Calculated properties

Compound; System; Theory; Remark; Cl-W ICOHP (avg.), added Cl attached to 1 W [eV]; ICOBI-derived mean bond order of Cl–W bonds formed by added Cl having 1 W in the first coordination shell
initially clean m-WO3(001) with an adsorbed HCl density of 0.9 × 10¹⁴ cm⁻²; 1.08 nm² supercell; r2SCAN+rVV10; from a provisional projection; -3.06; 0.48